DFT results

Ga4Te2SeS in P3m1 by optB86b-vdW (remark: doubtful: the gap is so narrow that the bands may be inverted) => hole mass (harmonic mean over directions) 0.274 m_e